Calculated properties

[HSE06] monoclinic HfO2 (P21/c, #14), substitutional vanadium on the Hf site, charge +2, spin 1/2, about C1 symmetry, nucleus: V with 6 O at 1.73 to 2.25 Å, part of the defect, 2.85 Å from the atom with the most spin (remark: transition-metal guests' couplings missed their lab check; a lower, rearranged state exists): isotropic ⁵¹V hyperfine coupling constant = -3.81 MHz, dipolar ⁵¹V hyperfine coupling T (A∥ = a_iso + 2T) = 0.86 MHz
[r2SCAN] amorphous-phase Ga2O3, Ga atom (bonded to 4 O; 2.72 Å from the defect) at an O vacancy holding two H (charge +2; as one H on metal and a hydroxyl; the missing O was bonded to 3 Ga; nearest metals Ga at 1.9 Å, Ga at 2.3 Å, Ga at 2.5 Å, Ga at 2.7 Å and Ga at 2.9 Å) (remark: such values missed their lab check; a learned potential made the glass): quadrupole interaction constant C_Q of the ⁷¹Ga nucleus = 8.9 MHz, electric field gradient asymmetry parameter = 0.79
[r2SCAN+rVV10] vacancy-compensated Mg-doped ZrO2 in the antipolar Pbca structure, 6.25% Mg on cation sites, 3.12% V_O on O sites, +2% biaxial strain relative to the polar phase's (001) plane, lowest-energy orientation for this phase, one Zr30Mg2O62 SQS cell: cell volume normalized per cation site = 34.25 Å³, mean biaxial stress (tension positive) = 6.1 GPa
[HSE06 ΔSCF on r2SCAN+rVV10 geometries] ZrO2(-111) (monoclinic, hydroxylated, bridging OH at 4.5 nm⁻²), Cl atom (bonded to Si, and to Zr of the surface; accepting an H bond from O) of intact adsorbed Si2Cl6, surface concentration Γ = 0.75 nm⁻² (remark: its lab check passed, but had no case like this; partly dissociated, with a bond stretched by over 18%; a bond of the surface opens): Cl 2p3/2 core ionization energy (relative to the vacuum level of the surface with no adsorbate, calibrated using one experimental peak) = 203.55 eV
[r2SCAN+rVV10] MoO2Cl2 adsorbed at the bare (100) facet of TiC, associative (non-dissociative) adsorption at 0.82 nm⁻²: distortion energy of the surface on adsorption = 1.01 eV, adsorbate preparation energy = 4.42 eV, adsorbate-surface interaction energy E_int at the adsorbed geometry = -9.05 eV, E_ads,nl (nonlocal dispersion part of the adsorption energy) = -0.60 eV, ΔZPVE upon adsorption = 0.04 eV, highest harmonic vibrational frequency of the adsorbate = 836 1/cm
[PBEsol ΔSCF on r2SCAN geometries] AlAs, substitutional Cu on the Al site (Cu_Al), charge -2, atom: As with 1 Cu at 2.39 Å and 3 Al at 2.41 Å, 2.4 Å from the defect (remark: such values missed their lab check; one k-point can split like atoms by about 0.3 eV): As 3d core-level shift relative to the perfect crystal = -1.09 eV
[HSE06] C (Fd-3m, #227), I at a substitutional site (I_C): highest stable charge q = 3 e, lowest charge state that is stable = -1 e
[r2SCAN] ZnO, Mg–Ag complex (Mg_Zn–Ag_Zn), defect charge of -1 (remark: such values missed their lab check, which had only other elements): initial-state Zn 2p core-level shift ΔE_B with respect to the perfect crystal for the atom at 2.8 Å from the defect centre = -0.50 eV, initial-state Zn 2p core-level shift ΔE_B with respect to the perfect crystal for the atom at 4.0 Å from the defect centre = -0.42 eV, initial-state Zn 2p core-level shift ΔE_B with respect to the perfect crystal for the atom at 4.1 Å from the defect centre = -0.24 eV, mean initial-state Zn 2p binding energy shift of 2 atoms at 4.6 Å from the defect centre, relative to the pristine crystal = -0.26 eV, mean initial-state Zn 2p binding energy shift of 2 atoms at 4.7 Å from the defect centre, relative to the pristine crystal = -0.42 eV
[rev-vdW-DF2] the reaction CH3CH(CH2)CH3* → CH3C(CH2)CH3* + H* on Al/Cu-terminated θ-CuAl2(101) (remark: not checked against measurements): ΔE of reaction with adsorbates at infinite separation = 0.55 eV
[LAK on r2SCAN geometries] amorphous Ga-Zn oxide (Ga:Zn = 1:2), O atom (bonded to 4 Zn; 2.78 Å from the defect) at an O vacancy with one H 3.9 Å away (charge -1; as H on metal; the missing O was bonded to 1 Ga and 3 Zn; the metals nearest to the vacant site are Zn at 1.5 Å, Zn at 1.6 Å, Zn at 1.8 Å, Zn at 2.0 Å and Zn at 3.3 Å) (remark: such values missed their lab check; a learned potential made the glass; metals trap two of the electrons, and in HSE06 such forms are almost never as stable as charge +1): C_Q (e²qQ/h) of ¹⁷O = 2.93 MHz
[rev-vdW-DF2] transition state for diffusion of Si into the N-terminated ε-TaN(10-11) surface, 1.2 Si·nm⁻², surface ⇄ 2.15–4.3 Å subsurface, most stable sites (remark: the saddle leads to a state with a displaced host atom): lower of the two Si vibrational frequencies perpendicular to the path (host atoms fixed) = 419 1/cm, vibrational wavenumber of Si in the frozen host (upper of two modes normal to the path) = 600 1/cm
[DD-r2SCAN] HfZrO4 (Pc), Y on Zr's site next to a vacancy of O, on the O site with 1 Hf + 2 Zr neighbours at a mean 2.11 Å, net spin 1 μB at charge 0 and 0 μB at charge -1, in a metastable form at charge -1 (remark: the pair isn't bound at some charges; the host also self-traps holes; such values missed their lab check): vertical emission energy for recombination of a valence band hole with the defect in charge state -1 = 3.94 eV, vertical photoionisation energy for hole release from charge state 0 = 5.75 eV
[HSE06 ΔSCF on r2SCAN+rVV10 geometries] clean GaAs(110), Ti atom (bonded to 4 N, and to As of the surface) of intact adsorbed Ti(NMe2)4, surface concentration Γ = 0.74 nm⁻² (remark: not checked against measurements; less sure, as electrons probably drifted into a level that the hole pulls down; less sure for a transition metal in a compound): core-level Ti 2p3/2 binding-energy shift (relative to Ti bonded to 4 N in gaseous Ti(NMe2)4) = 0.59 eV
[HSE06-D3(BJ) on r2SCAN+rVV10 geometries] bilayer of GaSe-type GaInS2 (S-Ga-In-S from the bottom) on PtSe2 in AbC BaaB stacking, stacking order: bottom → top, anions: uppercase, in-plane lattices: strained to match (remark: not checked against measurements): Δφ (electrostatic potential in vacuum, above minus below) = -393.0 mV
[r2SCAN+rVV10] otherwise clean Ge(001)-2×1, reaction SiH2Cl* → SiHCl* + H* (decomposition of an adsorbed fragment; the group's H moves to a surface Ge atom that is two bonds from its site, and its Si atom bonds to a surface Ge atom that is two bonds from its site) at the two atoms of one dimer (Ge-SiH2Cl and Sn-Cl), 2.56 nm² cell (remark: a state with two lone dangling bonds may have a lower, spin-polarized form; the reference surface relaxed to a lower form): bond distance of the new H-Ge bond in the product state = 1.54 Å, bond distance of the new Si-Ge bond in the product state = 2.45 Å
[rev-vdW-DF2] surface step Hf(CH2)* → Hf* + CH2* on the Si-terminated (210) facet of HfSi (axis convention b < c < a): Hf-C separation at the saddle point for the dissociating bond = 3.16 Å, modulus of the imaginary harmonic frequency of the transition structure on a rigid slab = 29 1/cm, net Bader charge on the adsorbate in the activated complex = -0.71 e, zero-point energy correction to the forward activation energy = 0.02 eV